Within r2SCAN with HSE06 band edges, a substitutional lithium impurity at the barium site in rhombohedral barium titanate (using elemental reference phases for the atomic chemical potentials) (remark: not checked against measurements) is found to have an energy of defect formation with the Fermi level at the gap centre of 4.03 eV and a thermodynamically stable charge state at EF = E_VBM + Eg/2 of -1 e.
Within RPBE, an O vacancy near the interface of HfO2/SiO2 on Si(001) (model 2) (0.5 Å into the Si from interface 1, the upper (001) face of Si against SiO2, total charge 0, reaction: Si-Si + H2O → Si-OH + H-Si) (remark: one path at one site in one model; not checked against measurements) is found to have a relative energy of the initial state (zero: separated neutral site and H2O gas molecule) of -0.01 eV, an ETS − E(site⁰) − E(H2O, gas) of 1.55 eV and a final-state energy on the reaction path, measured from the unreacted neutral site and isolated H2O of 0.12 eV.
Within HSE06 hybrid DFT, a substitutional gallium impurity at the hafnium site adjacent to a substitutional silicon impurity at the hafnium site in HZO (Pc, No. 7) (polar orthorhombic phase, Hf and Zr in alternate (001) planes, charge 0, spin 1/2, about C1 symmetry, nucleus: Si with 6 O at 1.74 to 1.91 Å, part of the defect, 1.74 Å from the atom with the most spin) (remark: a lower, rearranged state exists; the isotropic part lacks core polarization) is found to have a smallest-magnitude principal value of the ²⁹Si hyperfine tensor of 32.2 MHz, an intermediate-magnitude principal value of the ²⁹Si hyperfine tensor of 34.3 MHz and a ²⁹Si HF tensor principal value Aii (largest in magnitude) of 35.4 MHz.
Within r2SCAN on r2SCAN+rVV10 geometries, a surface Ge atom (bonded to 3 Ge, and to Cl of the adsorbate; 0.6 Å below the adsorbate-free surface's top heavy atom; one of 2 alike) beside the adsorbed product of the step ZrCl4 → ZrCl3* + Cl* on clean (100) surface of germanium with p(2×2) ordering of buckled dimers (θ = 0.78 nm⁻²) (remark: the product may have lower forms) is found to have a Q_Bader of Ge (ground state) of 0.29 e and a final-state Bader charge of Ge, including the core-hole charge of 0.05 e.
The etch step *GaBr + HBr(g) → *GaBr-Br + H (on 1 P), where Br is shared with Ga (HBr splitting its H-Br bond; once the site has reacted with 1 HBr) on GaP(110) at zero adsorbate coverage (1.25 nm² supercell) was studied in r2SCAN+rVV10 (remark: not checked against measurements; the product is barely a minimum), where its ΔE_rxn (separated reactants → product) equals -0.80 eV.
Within PBEsol on rescaled r2SCAN geometries, a freestanding [100]-oriented nanowire, 0.75 nm in diameter, of Al3 Os2 (I4/mmm, No. 139) (10-atom Al6Os4 repeat unit) (remark: this method missed its lab check on elements' work functions) is found to have a Φ of 4.32 eV.
An O atom (bonded to 3 Ga; 2.82 Å from the defect) at an O vacancy holding one H (charge +1; as H on metal; the missing O was bonded to 1 In and 2 Ga; nearest metals Ga at 2.0 Å, In at 2.1 Å, Ga at 2.2 Å, Ga at 3.1 Å and In at 3.6 Å) in In-Ga-Zn oxide (amorphous, 1:4:1 metal atomic ratio) was studied in r2SCAN meta-GGA (remark: such values missed their lab check; a learned potential made the glass), where its ¹⁷O quadrupole coupling C_Q (eQV_zz/h) equals 4.56 MHz and its EFG asymmetry parameter η equals 0.40.
Within r2SCAN on HSE06 geometries, Y on La's site next to Zr on La's site in hexagonal La2O3 (P-3m1) (charge 0, spin 1/2, about Cs symmetry, nucleus: Zr with 5 O at 2.06 to 2.13 Å, part of the defect and with the most spin) (remark: this charge is never the stable one; the isotropic part is numerically unsure by about 3 MHz; the isotropic part lacks core polarization; in a test radical the isotropic part was over 25% off the all-electron value) is found to have a ⁹¹Zr Fermi contact term A_iso of -2.62 MHz.
Within ωB97M-V//ωB97X-D3(BJ), the gas-phase protolysis ReCl5 + H2O2 → Re(OOH)Cl4 + HCl (remark: this method missed its lab check on activation energies; strong spin-orbit coupling is left out) is found to have a ΔH‡ (298 K, triplet path, vs. separated reactants) of 12.4 kJ/mol.
gaseous PH(iPr) (name: hydrido(isopropyl)phosphorus) was studied in binary-encounter-Bethe (BEB) theory on G0W0 levels//ωB97X-D3(BJ) (remark: not checked against measurements), where its rate coefficient for ionization by electron impact (Maxwell–Boltzmann distribution, k_BT_e = 2 eV) equals 4.1e-16 m³/s, its rate coefficient for ionization by electron impact (Maxwell–Boltzmann distribution, k_BT_e = 3 eV) equals 3.1e-15 m³/s, its rate coefficient for ionization by electron impact (Maxwell–Boltzmann distribution, k_BT_e = 5 eV) equals 1.9e-14 m³/s and its rate coefficient for ionization by electron impact (Maxwell–Boltzmann distribution, k_BT_e = 10 eV) equals 9.7e-14 m³/s.
Within rev-vdW-DF2, interstitial nitrogen just below the Si/Ti-terminated (210) surface of TiSi (axes b < c < a, the most weakly bound atom of an adsorbed layer of 10.3 N atoms/nm² (10 per cell), with the others left on the surface, most stable site 2.15 to 4.3 Å deep) (remark: the layer reconstructs the surface, and other reconstructions may be lower) is found to have a largest atomic displacement in the host lattice caused by all the cell's nitrogen atoms together of 2.12 Å and a substrate distortion energy E_dist per cell from all nitrogen atoms combined of 8.48 eV.
Within GGA-PBEsol, one Ni adatom on the W(110) surface biaxially compressed by 3% (remark: not checked against measurements) is found to have a minimum activation energy for surface diffusion by hopping of 0.512 eV.
A metal with a share of the trapped electrons at interstitial H (charge -1; with two electrons trapped on metals) in In-Ga-Zn oxide (amorphous, 4:1:1 metal atomic ratio) was studied in HSE06 ΔSCF on r2SCAN geometries (remark: not checked against measurements; a learned potential made the glass; without the cell's charged background, about 0.2 eV higher per unit of positive charge; most sites may ionize in a larger cell; some sites include a lasting rearrangement of the glass; most sites are probably less stable than at charge +1), where its mean shift in Zn 2p core-electron binding energy (ΔCEBE) across 4 sites where the atom is zinc, measured from that element's average in the defect-free film equals -0.31 eV, its Zn 2p BE shift vs. the defect-free film's Zn mean (lowest of 4 Zn sites) equals -0.51 eV and its maximum ΔEB(Zn 2p) over 4 Zn-occupied sites, referenced to the mean for Zn in the defect-free film equals -0.11 eV.
Within RPBE ΔSCF on r2SCAN+rVV10 geometries, a surface Pt atom (bonded to 9 Pt, and to N and Ti of the adsorbate; 0.2 Å above the adsorbate-free surface's top heavy atom; one of 2 alike) beside the adsorbed product of the step Ti(NMe2)4 → Ti(NMe2)3* + NMe2* on adsorbate-free Pt(111) (θ = 0.94 nm⁻²) (remark: its lab check passed, but had no case like this; the program warned about the relaxation's electronic state; the product may have lower forms) is found to have a Pt 4f7/2 core-level binding energy relative to EF (calibrated against one experimental peak) of 71.36 eV and a Pt 4f7/2 core-level shift with respect to the substrate line of 0.30 eV.
Within PBEsol on HSE06 geometries, a substitutional aluminum impurity at the zirconium site adjacent to an oxygen monovacancy in monoclinic zirconia (charge 0, spin 1/2, on the O site with 3 Zr at a mean 2.09 Å, about C1 symmetry, nucleus: Al with 5 O at 1.84 to 2.02 Å, part of the defect, 4.39 Å from the atom with the most spin) (remark: the isotropic part lacks core polarization) is found to have a ²⁷Al Fermi contact coupling A_iso of 36.3 MHz and a b(²⁷Al) = (A∥ − A_iso)/2 of 2.15 MHz.
substitutional yttrium on an tungsten site in a-WSi2 (mean value over the sites sampled) was studied in r2SCAN meta-GGA (remark: a learned potential made the glass), where its Bader charge on the Y atom equals 1.51 e, its Bader atomic volume of Y equals 13.5 Å3, its magnetic moment per Y atom equals 0 μB and its NN distance around Y equals 2.71 Å.